Calculated properties

Crystal & Symmetry & Method & C$_{abs}$/V of a small sphere in water (400–700 nm) [μm²/μm³] & C$_{abs}$/V of a small sphere in water (700–1350 nm) [μm²/μm³] \\
\hline
ScVB3 & Cmcm & DFT-r2SCAN & 13 & 6.5 \\
BiSc$_{6}$P$_{4}$ & Cmcm & DFT-r2SCAN & 13 & 6.7 \\
pyrite-type nickel diphosphide & - & DFT-r2SCAN & 5.9 & 1.4 \\
VTiB$_{4}$ & Immm & DFT-r2SCAN & 15 & 5.8 \\
InLaSr & Pnma & DFT-r2SCAN & 21 & 4.4 \\
CuCa$_{3}$Sr & Pm-3m & DFT-r2SCAN & 63 & 6.4 \\
Ru$_{2}$HfY & P4/mmm & DFT-r2SCAN & 14 & 7.0 \\
La3Os & Pnma & DFT-r2SCAN & 15 & 4.9 \\
Zn$_{3}$PdBa & Pm-3m & DFT-r2SCAN & 16 & 9.8 \\
LaGeSi & I-4m2 & DFT-r2SCAN & 18 & 4.5 \\
Sn$_{2}$PdRhBa & I-4m2 & DFT-r2SCAN & 25 & 10 \\
CuCaSb & P-6m2 & DFT-r2SCAN & 12 & 1.0 \\
Hf5O2N5 & C2/m & DFT-r2SCAN & 5.5 & 12 \\
Co$_{3}$Fe$_{4}$ & R3m & DFT-r2SCAN & 15 & 5.2 \\
BaCuAuGe2 & I-4m2 & DFT-r2SCAN & 16 & 10 \\
LaBaSe$_{2}$ & R-3m & r2SCAN+rVV10 & 8.3 & 30 \\